DFT results

compound, theory, net change in energy since the start [eV]
"Si: silicon with 1 Au, 2 C and 2 H added, and 2 Si removed, structure a54419", PBEsol, -3.83